compound & space group & case & theory & remark & result & expt. \\
\hline
SnTeS4 & C2/m & sheet, 2 layers & rVV10 & - & ionization potential (IP) 6.2 eV & - \\
stannite CZGS & - & substitutional niobium on the zinc site (NbZn), 1 in 5 & MS0 & doubtful: it includes the strain energy of another functional's geometry & substitutional energy 1.6 eV & - \\
orthorhombic ordered Hg0.25Zn0.75O & #31 & substitutional bismuth on the mercury site (BiHg), 1 in 4 & r2SCAN+D4 & doubtful: it includes the strain energy of another functional's geometry & substitutional energy -1.0 eV & - \\
tetragonal Ni4Si & #87 & (110) facet, 3.8 Å film & mBEEF & doubtful: the average over energy may be far from the value at the Fermi level itself, and can even change the other way & D(E) averaged from about 0.2 eV below to about 0.2 eV above EF 1.887 states/eV per atom & - \\
triclinic Ca2Mn2O2SSe & #1 & substitutional iron on the manganese site (FeMn) (9-fold site), 1 in 8 & BEEF-vdW & - & computed max. energy gap near EF 0.935 eV; computed occupied-unoccupied gap 0.935 eV & - \\
triclinic W2Mo13 & #2 & - & DFT (PBEsol) & - & average volume per atom 15 Å³ per atom & - \\
orthorhombic HfTiRu & #63 & - & MACE-MPA-0 (machine-learned potential) & - & Hill shear modulus 54.13 GPa; VRH Young's modulus 145.7 GPa; highest zone-center phonon frequency of the computed cell 259.5 cm-1; formation energy referenced to the I4/mmm phases of Hf2Ru and Ti2Ru 34.13 meV per atom; Hill-averaged Poisson ratio 0.345; speed of sound (longitudinal, polycrystalline) 4.625 km s⁻¹ & - \\
tetragonal SrInP & #129 & (100) facet, 8.6 Å film & DFT (PBEsol) & doubtful & WF 3.4 eV & - \\
orthorhombic ordered Sc0.75Ga0.25N & #65 & neutral nitrogen monovacancy (VN) (next to 1 Ga and 5 Sc), 32-atom cell & r2SCAN meta-GGA & - & mean radial shift ⟨Δr⟩ of the defect's first neighbours (negative if inward) 0.055 Å; maximum host-atom displacement Δr_max 0.101 Å & - \\
orthorhombic V2Ru2Ga & #63 & - & r2SCAN meta-GGA & - & average volume per atom 13 Å³ per atom & - \\
zircon-type lutetium orthovanadate & - & substitutional cadmium on the lutetium site (Cd(Lu)), 1 in 8 & r2SCAN+D3(BJ)-ATM & - & substitutional energy 9.5 eV & - \\
monoclinic IrSb2 & #14 & (010) facet, 13.1 Å film & HSE06 hybrid DFT & - & ionization potential (IP) 4.9 eV & - \\
triclinic In2Ga2Al3Sb7 & #1 & neutral indium monovacancy (VIn) (site 1 of 2), 28-atom cell & r2SCAN meta-GGA & - & mean radial shift ⟨Δr⟩ of the defect's first neighbours (negative if inward) -0.321 Å; maximum host-atom displacement Δr_max 0.450 Å & - \\
rhombohedral MnSe (manganese(II) selenide) & #166 & - & DFT (PBEsol) & not the ground state & D(E) averaged from about 0.4 eV below to about 0.4 eV above EF 0.750 states/eV per atom; DOS spin polarization near EF -13.76 %; highest spin magnetic moment among all atomic sites 3.868 μB & - \\
La6Sc3CoPt5 & Cmmm & close pair & r2SCAN meta-GGA & - & D(E) averaged from about 0.4 eV below to about 0.4 eV above EF 0.949 states/eV per atom; pair interaction energy (negative = attractive) 0.063 eV & - \\
trigonal TiRhP & #157 & neutral titanium-on-rhodium antisite defect (TiRh), 27-atom cell & WC & - & D(E) averaged from about 0.4 eV below to about 0.4 eV above EF 0.683 states/eV per atom & - \\
D03 Fe3Co & - & - & DFT-LDA & - & D(E) averaged from about 0.4 eV below to about 0.4 eV above EF 0.939 states/eV per atom; DOS spin polarization near EF -3.22 %; highest spin magnetic moment among all atomic sites 2.459 μB; magnetocrystalline anisotropy energy (positive for an easy axis) 0.000 meV per atom; magnetocrystalline anisotropy constant K (K > 0 for an easy axis) 0.000 MJ/m³; orbital moment of the most magnetic element 0.052 μB & - \\
cubic Nb3V & #225 & neutral niobium monovacancy (v(Nb)) (next to 4 Nb and 4 V), 32-atom cell, V-rich & PET-MAD-S 1.6 (machine-learned potential) & - & defect formation energy 3.0 eV & - \\
monoclinic Ta3RuSe8 & #8 & substitutional iodine on the selenium site (ISe) (site 2 of 4), 1 in 16 & optB88-vdW & doubtful: it includes the strain energy of another functional's geometry & substitutional energy 0.0 eV & - \\
Al2SbBi & - & (110) surface slab, about 9 Å thick, with P for the outermost Bi & HSE06 hybrid DFT & - & computed VBM–CBM gap 1.2 eV & - \\
TaMoS3Se & P1 & Cr substituting for Mo (next to 3 S and 3 Se), 1 in 4 & MACE-MPA-0 (machine-learned potential) & doubtful: it includes the strain energy of another functional's geometry & substitutional energy 0.8 eV & - \\
monoclinic Pt2Ag5 & #12 & (001) facet, 12.4 Å film & DFT-LDA & - & WF 4.6 eV & - \\
tetragonal MgAg2Cu & #119 & (100) facet, 9.8 Å film & r2SCAN+rVV10 & - & WF 4.0 eV & - \\
chalcopyrite silver aluminum disulfide & #122 & substitutional iron on the silver site (FeAg), 1 in 8 & HISS & doubtful & computed max. energy gap near EF 2.071 eV & undoped AgAlS2 (chalcopyrite, I-42d): band gap = 3.13 eV \\
hexagonal Ti4C3Bi & #194 & - & GFN1-xTB (tight binding) & - & Hill shear modulus 62.22 GPa; VRH Young's modulus 166.2 GPa; elastic constant C11 281.1 GPa; elastic constant C12 116.4 GPa; elastic constant C13 114.5 GPa; elastic constant C33 264.0 GPa & - \\
SrYGa4 & I-4m2 & (100) surface, 4.2 Å film & DFT (PBEsol) & - & D(E) averaged from about 0.2 eV below to about 0.2 eV above EF 0.666 states/eV per atom & - \\
tetragonal HfNb2CN2 & #107 & substitutional fluorine on the carbon site (FC), 1 in 5 & PET-MAD-S 1.6 (machine-learned potential) & - & substitutional energy -1.3 eV & - \\
trigonal BaMnP2Se8 & #147 & (10-10) facet, 15.8 Å film & r2SCAN meta-GGA & - & computed VBM–CBM gap 0.2 eV & - \\
FeCo4Si3 & Cmmm & - & DFT (PBEsol) & - & highest zone-center phonon frequency of the computed cell 465.5 cm-1; Hill-averaged Poisson ratio 0.279; speed of sound (longitudinal, polycrystalline) 7.365 km s⁻¹; polycrystalline shear wave velocity 4.075 km s⁻¹; θD from elastic constants 620.9 K & - \\
TiRuGe & Pnma & As substituting for Ge, 1 in 8 & r2SCAN meta-GGA & - & cell parameter a 6.144 Å; unit-cell parameter b 3.990 Å; c 7.377 Å; average distance from the impurity site to the 9 nearest atoms 2.606 Å; ΔV_atom/V_atom -0.137 % & - \\
LaAg2Zn & R-3m & neutral Zn-on-La antisite, 32-atom cell & r2SCAN meta-GGA & - & mean radial shift ⟨Δr⟩ of the defect's first neighbours (negative if inward) -0.013 Å; maximum host-atom displacement Δr_max 0.423 Å & - \\
Ti6N & P-31m & C substituting for N, 1 in 4 & r2SCAN meta-GGA & - & cell parameter a 5.122 Å; c 4.772 Å; average distance from the impurity site to the 6 nearest atoms 2.100 Å; ΔV_atom/V_atom 0.689 % & - \\